According to r²SCAN+D3(BJ), antimony incorporated on the copper sublattice (Sb_{Cu}) in tetragonal Mg4CuO5 (I4/mmm) (1 in 5) (remark: doubtful: it includes the strain energy of another functional's geometry) has a substitution energy of 0.09 eV.
At the r²SCAN+rVV10 level, vanadium incorporated on the zirconium sublattice in rhombohedral Hf2ZrS3Se3 (R3) (1 in 4) shows a substitution energy of 2.81 eV.
According to r2SCAN, Rh substituting for Co in LaCoC2 (Amm2) (1 in 8) has a substitution energy of -0.43 eV.
At the optPBE-vdW level, silver incorporated on the copper sublattice (Ag_{Cu}) in rhombohedral KNa2Cu3P2 (R-3m) (1 in 12) shows a substitution energy of 0.23 eV.
According to r²SCAN+D3(BJ), antimony incorporated on the tungsten sublattice (Sb_{W}) in hexagonal WMo3Se8 (P-6m2) (1 in 4) has a substitution energy of 4.86 eV.
According to r²SCAN+rVV10, Pb substituting for Ag (site 1 of 2) in Ag2CuAsS4 (I-4) (1 in 8) has a substitution energy of 0.67 eV.
According to r2SCAN, gallium incorporated on the cobalt sublattice (Ga_{Co}) in L12 VCo3 (1 in 24) has a substitution energy of -0.41 eV.
According to LDA, Br substituting for Te in Mo2Se3Te (P-6m2) (1 in 6) (remark: doubtful: it includes the strain energy of another functional's geometry) has a substitution energy of -0.12 eV.
At the PBEsol level, antimony incorporated on the tellurium sublattice (Sb_{Te}) (site 1 of 2) in orthorhombic Zn4STe3 (Amm2) (1 in 12) shows a substitution energy of 1.39 eV.
At the MACE-MPA-0 (machine-learned potential) level, Ge substituting for In (next to 2 As and 2 P) in In3PAsSb (P-4m2) (1 in 12) shows a substitution energy of 0.97 eV.
At the r2SCAN level, Se substituting for Si in Bi4Si3O12 (I-43d) (1 in 6) (remark: doubtful: two programs disagree under PBEsol) shows a substitution energy of 8.29 eV.
At the PET-OMat-S (machine-learned potential) level, niobium incorporated on the tungsten sublattice (Nb_{W}) (next to 6 Te) in hexagonal WMoSeTe3 (P-6m2) (1 in 6) (remark: doubtful: it includes the strain energy of another functional's geometry) shows a substitution energy of -1.18 eV.
According to OFR2, Ru substituting for Ga (site 2 of 3) in In5Ga3P5Sb3 (P1) (1 in 6) (remark: doubtful: it includes the strain energy of another functional's geometry) has a substitution energy of 1.83 eV.
At the LDA level, arsenic incorporated on the sulfur sublattice (As_{S}) (site 3 of 4) in monoclinic Pb4Sn3S4Se3 (Cm) (1 in 12) (remark: doubtful: it includes the strain energy of another functional's geometry) shows a substitution energy of 1.48 eV.
At the PBEsol level, zirconium incorporated on the titanium sublattice (Zr_{Ti}) in tetragonal TiGaAl (I4_1/amd) (1 in 8) shows a substitution energy of -0.15 eV.
According to BEEF-vdW, silicon incorporated on the aluminum sublattice (Si_{Al}) (site 1 of 2) in orthorhombic RuNiCu2Al4 (Amm2) (1 in 16) (remark: doubtful: it includes the strain energy of another functional's geometry) has a substitution energy of 0.69 eV.